{"compound": "gas-phase protolysis Ir(MeCp)(chd) + CH3OH → Ir(CH3O)(chd) + MeCpH", "system": "MeCpH: 1-methylcyclopentadiene, chd: 1,3-cyclohexadiene", "method": "r2SCAN-D4//ωB97X-D3(BJ)", "remark": "the same calculation in ωB97M-V missed its lab check on activation energies; the saddle lies below the separated products", "activation enthalpy at 298 K (from separated reactants, singlet path) [kJ/mol]": 104.6}
{"compound": "gas-phase reaction TiBr₄ + HCl → TiBr₃Cl + HBr", "method": "ωB97M-V//ωB97X-D3(BJ)", "remark": "this method missed its lab check on activation energies", "activation enthalpy at 298 K (from separated reactants, singlet path) [kJ/mol]": 59.8}
{"compound": "the gas-phase reaction GaBr3 + H2S → GaBr2(SH) + HBr", "method": "ωB97M(2)//PBE0-D3(BJ)", "remark": "not checked against measurements; the saddle lies below the separated products; the barrier from the reactants' complex may be much higher", "activation enthalpy at 298 K (one step, from separated reactants) [kJ/mol]": 28.2}
{"compound": "the gas-phase reaction Al(CH3CH(CH2)CH3)2Cp → AlH(CH3CH(CH2)CH3)Cp + CH3C(CH2)CH3", "method": "RPBE//PBE0-D3(BJ)", "remark": "the same calculation in ωB97M-V missed its lab check on main-group barriers", "activation enthalpy at 298 K (one step) [kJ/mol]": 114.9}
{"compound": "gas-phase reaction Nb(NEtMe)5 → Nb(NHMe)(NEtMe)4 + C2H4", "method": "ωB97M(2)//PBE0-D3(BJ)", "remark": "not checked against measurements", "activation enthalpy at 298 K (one step) [kJ/mol]": 290.7}
{"compound": "gas-phase reaction BiH2(OEt) → BiH2(OH) + C2H4", "method": "ωB97M(2)//PBE0-D3(BJ)", "remark": "not checked against measurements", "activation enthalpy at 298 K (one step) [kJ/mol]": 254.0}
{"compound": "the gas-phase reaction Si(CH3)3(NHSi(CH3)3) + C6H5OH → Si(CH3)3(OC6H5) + Si(CH3)3(NH2)", "system": "second reactant: a molecular model of a phenolic hydroxyl; surface modeled: an oxidised carbon mask, or a resist", "method": "PBE0-D3(BJ)//ωB97X-D3(BJ)", "remark": "not checked against measurements; part of the path wasn't followed, so the barrier may be higher", "activation enthalpy at 298 K (from separated reactants, singlet path) [kJ/mol]": 73.0}
{"compound": "gas-phase reaction Al(CH3CH(CH2)CH3)2(N(CH3)2) → Al(CH3CH(CH2)CH2)(CH3CH(CH2)CH3) + HN(CH3)2", "method": "ωB97M(2)//PBE0-D3(BJ)", "remark": "the same calculation in ωB97M-V missed its lab check on main-group barriers; the saddle lies below the separated products", "activation enthalpy at 298 K (one step) [kJ/mol]": 169.0}
{"compound": "the gas-phase reaction InMe2(dmp) + HF → InMeF(dmp) + CH4", "system": "dmp: 3-dimethylaminopropyl", "method": "ωB97M-V//PBE0-D3(BJ)", "remark": "not checked against measurements; the barrier from the reactants' complex may be much higher", "activation enthalpy at 298 K (one step, from separated reactants) [kJ/mol]": 15.5, "Gibbs energy of activation at 298 K and 1 bar (one step, from separated reactants) [kJ/mol]": 59, "Gibbs energy of activation at 500 K and 1 bar (one step, from separated reactants) [kJ/mol]": 90, "Gibbs energy of activation at 700 K and 1 bar (one step, from separated reactants) [kJ/mol]": 120}
{"compound": "gas-phase reaction MoO2Br2 + B(OH)(OSiH3)2 → MoO(OB(OSiH3)2)(OH)Br2", "system": "second reactant: a molecular model of boron's hydroxyl; surface modeled: silica", "method": "ωB97M-V//ωB97X-D3(BJ)", "remark": "not checked against measurements; part of the path wasn't followed, so the barrier may be higher", "activation enthalpy at 298 K (from separated reactants, singlet path) [kJ/mol]": 84.7}
{"compound": "the gas-phase reaction InMe2(StBu) → InMe2(SH) + Me2C=CH2", "method": "ωB97M(2)//PBE0-D3(BJ)", "remark": "not checked against measurements", "activation enthalpy at 298 K (one step) [kJ/mol]": 252.3}
{"compound": "the gas-phase reaction As(OMe)3 + H2O → As(OH)(OMe)2 + MeOH", "method": "ωB97M-V//PBE0-D3(BJ)", "remark": "not checked against measurements; the barrier from the reactants' complex may be much higher", "activation enthalpy at 298 K (one step, from separated reactants) [kJ/mol]": 96.6, "Gibbs energy of activation at 298 K and 1 bar (one step, from separated reactants) [kJ/mol]": 145, "Gibbs energy of activation at 500 K and 1 bar (one step, from separated reactants) [kJ/mol]": 178, "Gibbs energy of activation at 700 K and 1 bar (one step, from separated reactants) [kJ/mol]": 210}
{"compound": "gas-phase reaction SbH2(OMe) → SbH + MeOH", "method": "PBE0-D3(BJ)", "remark": "not checked against measurements; the products need a change of spin", "activation enthalpy at 298 K (one step) [kJ/mol]": 188.0, "activation entropy at 298 K and 1 bar (one step) [J/(mol K)]": 4}
{"compound": "gas-phase protolysis SiH3N(CH3)2 + HCOOH → SiH2(N(CH3)2)(OCHO) + H2", "method": "ωB97M-V//ωB97X-D3(BJ)", "remark": "this method missed its lab check on activation energies", "activation enthalpy at 298 K (from separated reactants, singlet path) [kJ/mol]": 82.7}
{"compound": "gas-phase reaction Zn(vinyl)Cl → ZnHCl + C2H2", "method": "r2SCAN-D4//PBE0-D3(BJ)", "remark": "not checked against measurements", "activation enthalpy at 298 K (one step) [kJ/mol]": 244.3}
{"compound": "gas-phase reaction HfCp2Cl2 + SiH3NHSiH3 → Hf(N(SiH3)2)CpCl2 + CpH", "system": "second reactant: a molecular model of an imide bridge; surface modeled: silicon nitride", "method": "ωB97M-V//ωB97X-D3(BJ)", "remark": "not checked against measurements", "activation enthalpy at 298 K (from separated reactants, singlet path) [kJ/mol]": 122.1}
{"compound": "gas-phase reaction SiMe2(NMe2)2 + HF → SiMe2F(NMe2) + HNMe2", "method": "CCSD(T)//PBE0-D3(BJ)", "remark": "not checked against measurements; the barrier from the reactants' complex may be much higher", "activation enthalpy at 298 K (one step, from separated reactants) [kJ/mol]": 14.9}
{"compound": "gas-phase reaction TeH(OEt) → TeH2 + MeCHO", "method": "PBE0-D3(BJ)", "remark": "not checked against measurements", "activation enthalpy at 298 K (one step) [kJ/mol]": 237.3, "activation entropy at 298 K and 1 bar (one step) [J/(mol K)]": -4}
{"compound": "gas-phase reaction InH2Me → InH + CH4", "method": "CCSD(T)//PBE0-D3(BJ)", "remark": "not checked against measurements", "activation enthalpy at 298 K (one step) [kJ/mol]": 226.2}
{"compound": "gas-phase reaction LaEt3 → LaHEt2 + C2H4", "method": "r2SCAN-D4//PBE0-D3(BJ)", "remark": "not checked against measurements; the saddle lies below the separated products", "activation enthalpy at 298 K (one step) [kJ/mol]": 83.9}
{"compound": "gas-phase reaction AlH2(iPr-amd) → AlH2(CH3) + CH3CH(CH3)NC(CH3)NCHCH3", "system": "iPr-amd: N,N'-diisopropylacetamidinate", "method": "RPBE//PBE0-D3(BJ)", "remark": "the same calculation in ωB97M-V missed its lab check on main-group barriers; a bond opens before this saddle, over an unknown barrier", "activation enthalpy at 298 K (one step) [kJ/mol]": 207.2}
{"compound": "gas-phase reaction Si(CH3)3(OCH3) + Si(OH)(OSiH3)3 → Si(OH)(CH3)3 + Si(OCH3)(OSiH3)3", "system": "second reactant: a molecular model of a lone silanol; surface modeled: silica", "method": "r2SCAN-D4//ωB97X-D3(BJ)", "remark": "not checked against measurements; part of the path wasn't followed, so the barrier may be higher", "activation enthalpy at 298 K (from separated reactants, singlet path) [kJ/mol]": 67.9}
{"compound": "gas-phase reaction P(OMe)3 + NH3 → P(NH2)(OMe)2 + MeOH", "method": "CCSD(T)//PBE0-D3(BJ)", "remark": "not checked against measurements; the barrier from the reactants' complex may be much higher", "activation enthalpy at 298 K (one step, from separated reactants) [kJ/mol]": 198.7}
{"compound": "gas-phase reaction ZnCl₂ + HI → ZnClI + HCl", "method": "CCSD(T)//ωB97X-D3(BJ)", "remark": "the same calculation in ωB97M-V missed its lab check on activation energies; its basis overbinds saddles with such heavy atoms, so the barrier is probably too low", "activation enthalpy at 298 K (from separated reactants, singlet path) [kJ/mol]": 1.0}